DFT-PBEsol gives vacancy-mediated Au diffusion on the Ta sublattice in rocksalt TaC (path: the lowest for long-range travel) (remark: not checked against measurements) a diffusion barrier of 4.03 eV.

DFT-PBEsol predicts that Ag migration by the interstitial mechanism in zinc-blende GaP in F-43m (path: the lowest for long-range travel, charge +1) (remark: not checked against measurements) has a diffusion barrier of 0.38 eV.

PBEsol on r2SCAN geometries predicts that interstitial Mn diffusion in TiTaN2 in I4_1/amd (ordered alloy) (remark: not checked against measurements) has a diffusion barrier along [100] of 0.59 eV, a 3D migration barrier of 0.63 eV and a formation energy of the highest transition state for Mn migration, referenced to bulk Mn of 6.47 eV.

DFT-PBEsol gives interstitial Al diffusion in zincblende BN (path: the lowest for long-range travel, charge +3) (remark: not checked against measurements) a diffusion barrier of 2.51 eV, a ΔVm (> 0 if the migration barrier rises under compression) of 1.4 Å3, a biaxial strain sensitivity of the activation energy for migration, (001) plane, tension positive of -52 meV/%, a min. dE_m/dε over orientations (uniaxial stress ∥ [110], tensile ε > 0) of -140 meV/% and a highest change in migration barrier per unit tensile strain over all orientations, uniaxial stress along [110] of 87 meV/%.

DFT-r2SCAN gives Rh diffusion by exchange with a vacancy in TaN in P-6m2 (Ta-site substitutional–vacancy pair, vacancy also on the Ta site) (remark: not checked against measurements; activation energies built on it missed their lab check) a barrier to migration parallel to the (001) plane of 3.35 eV, an Em (3D), upper bound of 4.26 eV and a highest transition-state energy among the impurity hops, referenced to the ground-state impurity–vacancy complex of 2.96 eV.

RPBE on r2SCAN geometries gives Zr diffusion by exchange with a vacancy in Nb2N in P-31m (Nb-site substitutional–vacancy pair, vacancy also on the Nb site) (remark: not checked against measurements; activation energies built on it missed their lab check) a barrier to migration parallel to the (001) plane of 2.99 eV, an Em (3D), upper bound of 3.56 eV and a highest transition-state energy among the impurity hops, referenced to the ground-state impurity–vacancy complex of 2.65 eV.

DFT-r2SCAN predicts that K diffusion by exchange with a vacancy in HfN in Fm-3m (Hf-site substitutional–vacancy pair, vacancy also on the Hf site) (remark: not checked against measurements; activation energies built on it missed their lab check) has a 3D migration barrier of 4.45 eV and a highest transition-state energy among the impurity hops, referenced to the ground-state impurity–vacancy complex of 2.87 eV.

RPBE on r2SCAN geometries predicts that Zn diffusion by exchange with a vacancy in MoC in P-6m2 (Mo-site substitutional–vacancy pair, vacancy also on the Mo site) (remark: not checked against measurements; activation energies built on it missed their lab check) has a barrier to migration parallel to the (001) plane of 2.72 eV, an Em (3D), upper bound of 3.47 eV and a highest transition-state energy among the impurity hops, referenced to the ground-state impurity–vacancy complex of 1.27 eV.

PBEsol on r2SCAN geometries gives interstitial Si diffusion in NbC in Fm-3m (remark: not checked against measurements; the ideal crystal is unstable in this method) a 3D migration barrier of 3.00 eV and a formation energy of the highest transition state for Si migration, referenced to bulk Si of 9.06 eV.

RPBE on r2SCAN geometries gives Co diffusion by exchange with a vacancy in IrSi in Pnma (Ir-substitutional, in a pair with V_Ir, axes chosen so that c > a > b) (remark: not checked against measurements; activation energies built on it missed their lab check) a diffusion barrier along [010] of 2.53 eV, an in-plane (100) migration barrier, upper bound of 2.71 eV, an Em (3D), upper bound of 2.82 eV and a highest transition-state energy among the impurity hops, referenced to the ground-state impurity–vacancy complex of 2.43 eV.

PBEsol on r2SCAN geometries gives K diffusion by exchange with a vacancy in Ag in Fm-3m (Ag-site substitutional–vacancy pair, vacancy also on the Ag site) (remark: not checked against measurements) a 3D migration barrier of 0.75 eV, a highest transition-state energy among the impurity hops, referenced to the ground-state impurity–vacancy complex of 0.04 eV and a binding energy of the solute–vacancy pair (positive values mean binding) of 0.45 eV.

DFT-r2SCAN gives diffusion of the pair of substitutional Sn and a vacancy on Si sites along the (114)[1-10] symmetric tilt grain boundary in C11b WSi2 (remark: not checked against measurements) a diffusion barrier along [1-10] of 2.86 eV and a diffusion barrier along [22-1] of 3.72 eV.

optB86b-vdW on r2SCAN geometries gives Hf diffusion by exchange with a vacancy in Ta2C in P-3m1 (Ta-site substitutional–vacancy pair, vacancy also on the Ta site) (remark: not checked against measurements; activation energies built on it missed their lab check) a barrier to migration parallel to the (001) plane of 3.30 eV, an Em (3D), upper bound of 5.88 eV and a highest transition-state energy among the impurity hops, referenced to the ground-state impurity–vacancy complex of 2.07 eV.

PBEsol on r2SCAN geometries gives Cd diffusion by exchange with a vacancy in TiSi2 in Fddd (replacing silicon, with a silicon-site vacancy as its partner, axes labelled in order of increasing length a, b, c) (remark: not checked against measurements; activation energies built on it missed their lab check) a barrier to migration parallel to the (001) plane of 1.09 eV, an Em (3D), upper bound of 1.25 eV and a highest transition-state energy among the impurity hops, referenced to the ground-state impurity–vacancy complex of 0.95 eV.

DFT-r2SCAN gives diffusion of the Si self-interstitial along the coincidence interface of tetragonal MoSi2(110) with TiN(001) (6:12 coincidence cell, rotation angle 1.7°, TiN strained by 2.7% and -3.8%) (remark: this method missed its lab check; an idealized interface) a diffusion barrier along [-111] of 1.14 eV, an in-plane hopping barrier perpendicular to [-111] of 1.14 eV, a lowest-direction migration energy relative to bulk of 0.72 eV and a migration barrier in the easiest direction minus the bulk's, plus the segregation energy of -2.97 eV.

DFT-PBEsol gives diffusion of the interstitial F along the (114)[1-10] symmetric tilt grain boundary in C11b MoSi2 (remark: not checked against measurements; some host atoms leave their sites in the lowest form) a diffusion barrier along [1-10] of 1.83 eV, a diffusion barrier along [22-1] of 1.83 eV, a lowest-direction migration energy relative to bulk of 1.59 eV and a migration barrier in the easiest direction minus the bulk's, plus the segregation energy of -1.67 eV.